First-principles data

Task: estimate the GLLB-SC result for lead hafnium oxide (PbHfO3) (No. 38) (+2.4% biaxial strain in the (100) plane).
Answer: hole conductivity effective mass (directional harmonic mean) 0.698 mₑ

Task: estimate the LDA result for the strontium hafnium lead oxide Sr2HfPbO6 (No. 123) (on the lattice of Sr2TiPbO6).
Answer: calculated direct band gap 1.361 eV

Task: estimate the PBE result for the zinc hafnium oxide ZnHfO3 (No. 161).
Answer: ΔE_f -2.65 eV per atom

Task: estimate the WC result for intermetallic MnFePdNi (No. 47).
Answer: DOS within ~0.2 eV of E_F 1.037 states/eV per atom, mean carrier speed at the Fermi energy 2.875 10⁵ m/s, spin polarization near the Fermi level -55.59 % and largest on-site spin moment 3.449 μB

Q: What does HSE06@PBE give for the strontium zirconium tin oxide Sr2ZrSnO6 (No. 12) (+1.5% biaxial strain in the (001) plane, other dimensions held)?
A: The calculated direct band gap is 5.286 eV.

Task: estimate the MACE-MPA-0+D3(BJ) (machine-learned potential) result for InAl3O6 (Cm).
Answer: Hill shear modulus 47.98 GPa and E_VRH 129.9 GPa

Task: estimate the PBE result for SnHfSrBaO6 (No. 216).
Answer: average volume per atom 14.4 Å³/atom

Task: estimate the revTPSS result for ZrSiC2 (No. 156).
Answer: electron effective mass m* 0.53 mₑ